Task: estimate the hybrid DFT (HSE06) result for interstitial Fe in diamond cubic Si (space group Fd-3m) (remark: a lower state may be missing; this method missed its lab check).
Answer: max. stable charge state q 1 e and lower limit of the stable charge states 0.00 e

Q: What does scalar-relativistic Hartree-Fock give for an isolated pair of neutral Si and Cs atoms (lowest electronic state found, relative to the separate atoms) (remark: not checked against measurements)?
A: The V(r = 0.25 Å) is 8101.6 eV, the V(r = 0.3 Å) is 5408.4 eV, the V(r = 0.35 Å) is 3711.4 eV, the V(r = 0.4 Å) is 2609.6 eV, the V(r = 0.45 Å) is 1896.4 eV and the V(r = 0.5 Å) is 1423.1 eV.

Q: What does transition-state theory on ωB97M-V//r2SCAN+rVV10 give for the reaction O-H* + Hf(MeCp)2Me2 → O-Hf(MeCp)Me2* + MeCpH (Hf(MeCp)2Me2 = dimethylbis(methylcyclopentadienyl)hafnium) on hydroxylated monoclinic ZrO2(-111), with 4.5 bridging OH per nm² (1.33 nm² cell, gas at 10 Pa) (remark: r2SCAN+rVV10 missed its lab check on sticking probabilities; a lower path may exist; with estimated vibrations)?
A: The log10 of the surface reaction rate constant relative to the adsorbed state, k in s⁻¹, T = 250 °C is -0.8.

Task: estimate the harmonic transition-state theory on rev-vdW-DF2 result for the reaction Mo(PhEt)2* → Mo(cyclo[C(CHCH3)CHCHCHCHCH])(PhEt)* + H* on Mo(110) precovered with 9.1 O per nm² (1.75 nm² cell, PhEt: ethylbenzene) (remark: this method missed its lab check on clean surfaces' barriers; any barrier to entering the layer is left out).
Answer: log₁₀ of the reaction probability per gas-surface collision at 300 °C, without blocking by the layer 0.0

Q: What does rev-vdW-DF2//r2SCAN+rVV10 give for the ligand transfer F* + Al(C2H5)3 → C2H5* + AlF(C2H5)2, which hands C2H5 to a top Hf atom (originally bonded to 5 F and 1 O) on F-covered amorphous HfO₂ (6.7 F atoms/nm²) (1.19 nm² surface cell) (remark: not checked against measurements; one patch of a glass that a learned potential made; the surface is metastable, as it has a lower form)?
A: The adsorption energy before reaction (negative if bound) is -1.24 eV, the net reaction energy including product desorption, relative to the separated reactants is 0.13 eV, the energy of reaction from the isolated reactants to the adsorbed products, without desorption is -1.43 eV and the ΔE_des of the gaseous product is 1.57 eV.

Task: estimate the RPBE result for a substitutional rhenium impurity at the cobalt site (Re(Co)) in CaF2-type CoSi₂ (remark: not checked against measurements).
Answer: algebraically smallest eigenvalue of Pij, the elastic dipole tensor (positive if the crystal expands) 5.4 eV, P2, elastic dipole tensor eigenvalue with P1 ≤ P2 ≤ P3 (positive for expansion) 11.8 eV and elastic dipole tensor, max. principal value (> 0 for expansion) 14.2 eV

Q: What does B3LYP-D4/C-PCM give for the second transition state in the aqueous cleavage of the Al-O bond of Al(OH)2(H2O)-OSi(OH)3 (a cluster model of a silicate of Al) by HBr (3 further explicit waters, etchant at 1 mol/L, its parts already together, a path on which the metal first binds the new group; at this point: Al-O breaks)?
A: The distance between the central Al and the leaving O is 2.499 Å and the magnitude of the imaginary vibrational frequency is 86 1/cm.

Q: What does r2SCAN on r2SCAN+rVV10 geometries give for a C atom (in C6H17HfN2; bonded to 2 H, N and C; one of 2 alike) of the adsorbed product of the step O-Hf(NEtMe)3* + H2 → O-HfH(NEtMe)2* + HNEtMe (earlier: Hf(NEtMe)4 binds at O-H and loses NEtMe as HNEtMe) on α-cristobalite SiO2(101) with 4.9 single silanols per nm² (coverage 0.61 per nm²) (remark: the product may have lower forms)?
A: The Bader charge on C in the ground state is 0.43 e, the Bader atomic charge q(C) in the core-hole final state, hole charge counted is -0.72 e, the change in adsorbate Bader electron population from the ground state to the core-hole state (overestimates electron transfer) is 0.08 and the range of initial-state C 1s core-level shifts among like atoms (max − min) is 0.13 eV.

Task: estimate the transition-state theory with Eckart tunneling on ωB97M-V//ωB97X-D3(BJ) result for the gas-phase silylation Ir(EtCp)(chd) + SiH4 → Ir(SiH3)(chd) + EtCpH (EtCpH: 1-ethylcyclopentadiene, chd: 1,3-cyclohexadiene) (remark: not checked against measurements; in ωB97M-V at 300 °C it's limited by the products' separation, so only an upper bound; part of the path wasn't followed, so the barrier may be higher).
Answer: log10 k_HPL at 100 °C (k in cm³/molecule/s) -36.6, log10 k_HPL at 200 °C (k in cm³/molecule/s) -30.2, log10 k_HPL at 300 °C (k in cm³/molecule/s) -26.0 and log10 k_HPL at 400 °C (k in cm³/molecule/s) -23.1

Task: estimate the r2SCAN+rVV10 result for TiCl₄ adsorbed on TiN(111) with O occupying all sites of the next N layer (intact molecule, surface coverage 1.08 nm^-2) (remark: not checked against measurements; an idealized termination).
Answer: E_ads (negative for stable adsorption) -0.45 eV

Q: What does rev-vdW-DF2 give for AlH(dmap) adsorbed on Cu(111) (dmap: 1-dimethylamino-2-propoxide)?
A: The net QTAIM charge on the adsorbate is 0.63 e, the ΔΦ upon adsorption (1 adsorbate per 0.9 nm²) is -1.64 eV and the highest adsorbate normal-mode frequency (harmonic approximation) is 3033 1/cm.

Q: What does optB88-vdW//rev-vdW-DF2 give for the surface reaction cyclo[CH(SiCl₃)CHCHCHCH]* → (C5H5)* + SiCl₃* over the Co/Si-terminated (100) plane of CoSi (remark: not checked against measurements)?
A: The ΔE of reaction with adsorbates at infinite separation is -0.90 eV.

Q: What does hybrid DFT (HSE06) give for interstitial oxygen near the interface between amorphous Al₂O₃ and the underlying amorphous InGa₃Zn₂O₈ (host a-InGa₃Zn₂O₈, depth from interface 2: 1.6 Å, bonded neighbors: 1 O at q = +2, 2 Ga and 1 Zn at q = -2) (remark: one site in one model)?
A: The total spin magnetisation in charge state 0 is 0.00 μB, the d_min of the O atom (bond to O, q = 0) is 1.457 Å and the IAO charge of the O atom, charge state 0 is -0.63 e.

Task: estimate the HSE06 ΔSCF on r2SCAN geometries result for an In atom (neighbours O at 2.05, 2.07, 2.13, 2.13 and 2.17 Å; nearest metal Ga at 2.94 Å; 2.67 Å from the defect) at interstitial H (charge +1; as a hydroxyl; nearest metals In at 2.6 Å, In at 2.7 Å, Zn at 2.8 Å, Zn at 3.0 Å and In at 3.1 Å) in low-density a-InGaZnO₄ (ρ = 5.53 g/cm³) (remark: not checked against measurements; a learned potential made the glass; without the cell's charged background, about 0.2 eV higher per unit of positive charge).
Answer: In 3d core-level binding energy shift relative to the In average in the defect-free film 0.29 eV

Task: estimate the DD-RSH-CAM result for C on As's site in zinc-blende AlAs (space group F-43m) (remark: this method missed its lab check).
Answer: max. stable charge state q 0.00 e and lower limit of the stable charge states -1 e

Q: What does HSE06 on r2SCAN+rVV10 geometries give for B-doped AlN in the planar-constrained layered hexagonal phase (16.7% overall cation substitution, dopants only in every other (0001) plane) (supercell of Al₄₀B₈N₄₈, σij = 0 for all components) (remark: not checked against measurements)?
A: The relative energy with respect to the wurtzite phase is 310.0 meV per formula unit.

Q: What does HISS give for an O vacancy in amorphous In-Ga-Zn oxide (In:Ga:Zn = 1:3:2) (168-atom sample no. 3) (remark: a learned potential made the glass; not checked against measurements)?
A: The CTL (+2/0) depth from the CBM, most stable site at each charge is 0.47 eV.

Task: estimate the transition-state theory on r2SCAN+rVV10 result for the reaction HfI4 → HfI3* + I* on bare W(110) (1.13 nm² cell, gas at 10 Pa) (remark: this method missed its lab check on sticking probabilities).
Answer: Arrhenius activation energy Ea with the adsorbed state as initial state, T = 250 °C 0.34 eV, log10 of the prefactor of the reaction from the adsorbed state in s⁻¹ at 250 °C 12.3, log10 of the surface reaction rate constant relative to the adsorbed state, k in s⁻¹, T = 250 °C 9.0 and log10 of the forward turnover frequency in s⁻¹ at 250 °C, neglecting the reverse reaction 3.9

Q: What does DFT (r2SCAN) give for interstitial oxygen neighboring a substitutional boron impurity at the silicon site (Oᵢ–B(Si)) in 4H-SiC (space group P6₃mc, #186) (4H phase, q = -1, Si lattice site with 4 Si–C distances of 1.89–1.90 Å) (remark: such values missed their lab check)?
A: The initial-state Si 2p core-level shift (CLS, binding-energy scale) from pristine bulk for one atom in the shell 3.1 Å from the defect center, higher in value of the shell's 2 site classes is -0.50 eV, the C 1s binding-energy shift from the defect-free crystal in the initial-state approximation (average of 2 atoms 3.2 Å from the defect center) is -0.38 eV and the Si 2p binding-energy shift from the defect-free crystal in the initial-state approximation (average of 2 atoms 3.4 Å from the defect center) is -0.53 eV.

Task: estimate the PBE0-D3(BJ) on r2SCAN+rVV10 geometries result for one NO molecule in amorphous hydrogenated silicon carbonitride (a-SiCN:H) containing 39 at.% hydrogen (Si₃₆N₂₂C₂₈H₅₄ model) (min.-energy site, 1 cell, d(center–nearest atom) = 2.24 Å in pristine glass, min. contact d(N···H) = 2.24 Å) (remark: not checked against measurements; the glass is a bond-switching model; the search can miss sites where the gas takes an electron or reacts).
Answer: solution energy (relative to the free gas, negative if bound) -0.19 eV

Task: estimate the B2GP-PLYP-D3(BJ)//ωB97X-D3(BJ) result for the gas-phase dissociation SiEt(NMe2)2 → SiEt(NMe2) + NMe2 (remark: not checked against measurements).
Answer: bond dissociation energy D_0 2.28 eV

Task: estimate the dielectric-dependent range-separated hybrid r2SCAN result for In on Ge's site in free-standing monolayer GeSe (puckered) (remark: such values missed their lab check).
Answer: charge-state transition level (+/0) referenced to the VBM 0.74 eV, charge-state transition level (+/0) under the CBM 1.92 eV, vacuum-referenced (+1/0) charge transition level -4.78 eV, charge-state transition level (0/−) referenced to the VBM 1.23 eV, charge-state transition level (0/−) under the CBM 1.43 eV and vacuum-referenced (0/-1) charge transition level -4.29 eV

Task: estimate the DFT (PBEsol) result for perovskite SrTiO3 with 1 Cd for Sr in 8 formula units (stress-free, space group C2, pseudocubic axes a ≤ b ≤ c, single domain at 0 K and fixed strain) (remark: the same calculation in r2SCAN+rVV10 missed its lab check; a very soft mode makes the permittivity uncertain along one axis; functionals disagree on whether it's polar; the cell is polar, so this may be a frozen ferroelectric's response; omits the quantum motion that keeps real SrTiO3 non-polar).
Answer: smallest principal static dielectric constant εs,min 130, intermediate principal component of the diagonalized static dielectric tensor 239 and largest principal static dielectric constant 620

Task: estimate the PBE0-D3(BJ)//ωB97X-D3(BJ) result for the gas-phase reaction MoOF4 + SiH3OH → Mo(OSiH3)(OH)F4 (second reactant: a molecular model of a lone silanol, in its smallest model; surface modeled: silica) (remark: not checked against measurements).
Answer: enthalpy of reaction at 298 K 12.9 kJ mol⁻¹

Task: estimate the RPBE + transition-state theory with r2SCAN vibrations result for the Ni adatom on Si-terminated fluorite NiSi2(311) (ideal cut, lowest-energy termination) (remark: the same calculation in r2SCAN missed its lab check on pure metals' adatoms; its lowest form is Ni on Si's site plus Si adatom; a lower path may exist; a lower form of the defect may exist; this ideal face wouldn't be stable in equilibrium).
Answer: log10 of the defect diffusion coefficient in cm²/s at 300 °C perpendicular to [01̄1] -15.3

Q: What does TASK give for a Si vacancy near the interface of SiO2 on Si(110) (4.7 Å into the Si from interface 1, at a site bonded to 4 Si) (remark: one site in one model; the same calculation in HSE06 missed its lab check)?
A: The effective U for charge state -1 is 0.22 eV.

Task: estimate the r2SCAN+rVV10//rev-vdW-DF2 result for Ru(dmpd) adsorbed on Ru(10-15) (dmpd: 2,4-dimethylpentadienyl) (remark: the same calculation in rev-vdW-DF2 missed its lab check).
Answer: ΔEf (vs. Ru(s), CH₄(g), H₂(g)) 4.25 eV

Q: What does ωB97M-V//ωB97X-D3(BJ) give for neutral loss of NH₂ on electron ionization of gaseous InF(NH₂)₂ (products: InF(NH₂)⁺ + NH₂ + 2 e⁻) (remark: not checked against measurements)?
A: The minimum energy thermochemically required for the reaction at 0 K is 10.74 eV.

Q: What does r2SCAN on r2SCAN+rVV10 geometries give for a surface Ir atom (bonded to H and 9 Ir, and to Si of the adsorbate; 0.2 Å above the adsorbate-free surface's top heavy atom) beside reacted SiHCl3 (split into Cl2Si (on Ir), H (on Ir) and Cl (on Ir)) on bare Ir(111) slab (adsorption density 0.98 nm⁻²) (remark: other products may be lower)?
A: The Bader charge on Ir in the ground state is -0.46 e and the Bader atomic charge q(Ir) in the core-hole final state, hole charge counted is -0.58 e.

Task: estimate the DFT (r2SCAN) result for an O atom (bonded to 2 In and 1 Zn; to 2 In and 2 Zn without the defect; 1.79 Å from the defect) at an O vacancy (charge +2; the missing O was bonded to 2 In and 2 Zn; nearest metals In at 2.5 Å, Zn at 2.6 Å, Zn at 2.6 Å, Zn at 2.6 Å and In at 2.7 Å) in amorphous 5:1:6 indium-gallium-zinc oxide (remark: such values missed their lab check; a learned potential made the glass).
Answer: NQCC C_Q for ¹⁷O 3.53 MHz and ηQ 0.10

Q: What does ωB97M(2) with measured sublimation enthalpies and rev-vdW-DF2's formation energy of the solid give for the reaction 6 AlH3(N(CH3)3)(g) + 4 Ti(CH3)Cl3(g) → TiAl2(s) + 3 TiCl4(g) + 4 AlH2(CH3)(g) + 6 N(CH3)3(g) + 5 H2(g) (remark: the same calculation in ωB97M-V missed its lab check)?
A: The reaction enthalpy at 298 K is 2.61 eV.

Task: estimate the rev-vdW-DF2 result for the reaction C6H6* → CHCHCHCHCHCH* on Ni(111).
Answer: breaking C–C bond length in the transition state 2.09 Å, magnitude of the imaginary vibrational wavenumber at the saddle point, slab kept rigid 363 1/cm, q_ads(TS), net Bader charge -0.62 e and E_ZPE(TS) − E_ZPE(IS) -0.10 eV